Simulation summary

RhAl8 in I4/mmm, (110) surface, 11.9 Å film | HSEsol | DOS within ~0.2 eV of E<sub>F</sub> 0.441 states/eV per atom